Calculated properties

Formula, Symmetry, System, Functional, Remark, Result
wurtzite AlN, -, "Tc-on-Al substitution (Tc_Al), spin-polarized, total moment 1 μB at charge state +1 and 0 μB at charge state 0", HISS, such values missed their lab check, "relaxation energy (charge +1, from the geometry of charge 0) 0.74 eV; Huang Rhys factor (charge +1, from the geometry of charge 0) 12; effective phonon energy (charge +1, along the +1/0 configuration coordinate) 55 meV; relaxation energy (charge 0, from the geometry of charge +1) 0.75 eV; Huang Rhys factor (charge 0, from the geometry of charge +1) 12; effective phonon energy (charge 0, along the +1/0 configuration coordinate) 54 meV"
SiH2I2 adsorbed on the (010) surface of ScSi with mixed Sc/Si termination (lattice parameters c < a < b), -, -, r²SCAN+rVV10//rev-vdW-DF2, "the same calculation in rev-vdW-DF2 missed its lab check on binding energies; an adsorbate has partly split; some starts fell apart, so it may be short-lived", harmonic free energy of adsorption at 10 Pa (200 °C) -2.06 eV; harmonic free energy of adsorption at 10 Pa (300 °C) -1.80 eV; harmonic free energy of adsorption at 10 Pa (400 °C) -1.55 eV
reaction Co(acac)3* → Co(acac)2* + acac* on Si-terminated CoSi2(111) precovered with 2.0 acac per nm², -, "1.49 nm² cell, acac: acetylacetonate", RPBE//rev-vdW-DF2, "the surface itself rearranges; a lower path may have been missed; DFT didn't follow the whole path; the reactant is unbound in this method, so this means little", activation barrier from the adsorbed reactant 3.57 eV
zinc-blende InP, -, "complex formed by a Be-on-In substitution and a P antisite on the In site (Be_In–P_In), charge +1, Cs symmetry, local vibrational mode: the 2nd highest of 14 found about its light atoms", PBEsol at r²SCAN's lattice, further local modes may be missing; the cell may be too small, "harmonic wavenumber (64-site cell, one k-point) 452 cm-1"
Co_i in amorphous Ta2O5, -, "q = 0, mean over supercells", HSE06 on r²SCAN geometries, not checked against measurements; a learned potential made the glass; charge or spin leaves the guest in some cells; an electronic state is unsure, barrier to migrate 10 Å from its lowest site 0.93 eV
6-layer WS2 multilayer stacked AbA BcB CaC AbA CaC AbA from the bottom up, -, "site order: bottom to top, uppercase = anion", rev-vdW-DF2 with spin-orbit coupling, not checked against measurements, valence band maximum relative to the vacuum above (at Γ) -5.381 eV; share of the valence band maximum on layer 1 from the bottom 1 %; share of the valence band maximum on layer 2 from the bottom 6 %; share of the valence band maximum on layer 3 from the bottom 24 %; share of the valence band maximum on layer 4 from the bottom 40 %; share of the valence band maximum on layer 5 from the bottom 24 %
PF3 adsorbate on the Si-terminated (011) surface of IrSi (axis setting b < a < c) precovered with 16.5 Si atoms per nm², -, surface cell area 1.57 nm², rev-vdW-DF2, -, net Bader charge on the adsorbate -0.08 e; work function change on adsorption 0.21 eV; highest harmonic wavenumber of the adsorbate 799 cm-1
amorphous InGaZnO_x (In/Ga/Zn molar ratio 1/2/1), -, "O atom (bonded to 3 In and 1 Ga; to 2 In and 1 Ga without the defect; 3.10 Å from the defect) at an O vacancy holding two H (charge +2; as one H on metal and a hydroxyl; the missing O was bonded to 2 In, 1 Ga and 1 Zn; nearest metals Zn at 2.0 Å, In at 2.2 Å, In at 2.3 Å, Ga at 2.5 Å and In at 3.4 Å)", HSE06 on r²SCAN geometries, "such values missed their lab check; a learned potential made the glass; the sign means little, as η is near 1", quadrupole coupling C_Q of ¹⁷O 2.49 MHz
amorphous InGaZnO4 surface model (OH coverage = 6.9 nm⁻²), -, "band of the Ga-O stretch of OH bonded to Ga and In (2 modes per cell) at the reacting site after the step O-GaMe2* + H2O → O-GaMe(OH)* + CH4 (earlier: GaMe3 binds at O-H and loses Me as CH4), cell area 1.2 nm²", r²SCAN+rVV10, "one small patch, and a learned potential made the glass; the product may have lower forms", mean length of the stretching bonds 1.908 Å; Cartesian force constant between the bond's two atoms (along the bond) 9.5 eV/Å²; share of the named motion in the band 42 %
β-Si3N4(0001) with OH and NH coverages of 6.0 and 6.0 nm⁻², -, "etch step (*N)2(*NH)Si(OH) + H2O(g) + H2O(g) → (*N)(*NH)Si(OH)2 + *NH + H2O(g) (H2O breaking the Si-N back bond (to *N), with a second H2O as the proton's relay), 1.50 nm² surface cell", r²SCAN+rVV10, "not checked against measurements; a better way to the gas may need less; the surface is metastable, as it has a lower form", desorption energy of the gaseous product 0.47 eV
7.5 O/nm² adsorbed on the initially bare 4H-SiC (11-20) surface, -, "removal of one surface atom as SiO(g), 1.07 nm² surface cell", HSE06//r²SCAN+rVV10, "not checked against measurements; a rebuilt layer, which a real surface needn't reach; an upper bound", "removal energy (at the easiest site found, with any ligands taken from the surface) 5.48 eV"
cubic Y2O3, -, "Cl-on-O substitution (Cl_O), spin-polarized, total moment 1 μB at charge state 0 and 2 μB at charge state -1", DFT-HSE06, such energies were too low in their lab check, vertical photoionization energy (electron release from charge -1) 1.80 eV
tetragonal SrTiO3, I4/mcm, "Au on Ti's site, net spin 1 μB at charge 0 and 0 μB at charge -1", DFT-HSE06, one charge is never the lowest (negative U); depends on the cell's size; may include a distortion of the host itself; such energies were too low in their lab check, vertical emission energy if radiative (electron capture at charge 0) 0.34 eV; vertical photoionization energy (electron release from charge -1) 2.76 eV; vertical emission energy if radiative (hole capture at charge -1) 0.59 eV; vertical photoionization energy (hole release from charge 0) 3.01 eV
a Si vacancy near the interface of SiO2 on the polar faces of 4H-SiC (model 3), -, "5.8 Å into the 4H-SiC from interface 1, the Si face, (0001), of 4H-SiC against SiO2, at a site bonded to 4 C, Fermi level at the VBM of 4H-SiC, against Si", DFT-HSE06, one site in one model; the defect moves or rebonds away from this site; not checked against measurements, formation energy (charge +2) 3.77 eV; formation energy (charge 0) 7.17 eV
"Ge(111), with one H on each top Ge atom", -, "etch step (*Ge)GeHF2 + HF(g) → *GeH + GeHF3(g) (HF breaking the last Ge-Ge back bond), 1.25 nm² cell", r²SCAN+rVV10, this method missed its lab check on barriers, activation barrier (from the adsorbed state) 1.77 eV; transition-state energy (relative to the separated reactants) 1.39 eV; reverse barrier (from the adsorbed products) 1.54 eV
aqueous-phase oxidation by H2O2 of the Si-H bond in silicon modeled as a Si(SiH3)3-H cluster, -, "no supplementary explicit waters, 1 mol·L⁻¹ etchant, one-step oxidation pathway", ωB97M-V/SMD//B3LYP-D4, "this method missed its lab check; a closed shell was kept, though an open one is lower; probably too high, as this functional overestimates saddles with a long O-O bond", "electronic energy of the transition state relative to the separated reactants (Si-O forms, H-O forms, Si-H breaks, O-O breaks and H transfer) 162.0 kJ/mol"